First-principles data

ordered AgInSe1.5S0.5 (space group C2) by r2SCAN+rVV10 -> lowest energy change on exchanging the positions of two dissimilar atoms 1.05 eV
AgTe5 (space group Cmcm) by r2SCAN -> lowest energy change on exchanging the positions of two dissimilar atoms 0.30 eV
Nd2GaTe (space group R-3m), elements: metals by r2SCAN -> lowest energy change on exchanging the positions of two dissimilar atoms 0.58 eV
Zr2NiAl3 (space group R-3m) by r2SCAN -> lowest energy change on exchanging the positions of two dissimilar atoms 0.28 eV